Simulation summary

* tetragonal SnZn4Pd3La2 (space group No. 115): r2SCAN meta-GGA unscreened plasma energy of free electrons 3.98 eV, least unscreened plasma energy over polarisations 2.29 eV, lowest plasmon 12.43 eV, plasmonic quality −ε1/ε2 at 633 nm 0.41, sunlight absorbed by an opaque piece 37 %, daylight through a 10 nm film 29 %
* monoclinic Sn2AgCaTe4 (space group No. 10): r2SCAN+rVV10 mean interband ε2 from 800 to 2500 nm 10
* CoCu3Be4 (space group P4/mmm): r2SCAN meta-GGA formation energy -0.15 eV per atom
* rhombohedral PdMnBa2O6 (space group No. 166): r2SCAN+U formation energy -2.09 eV per atom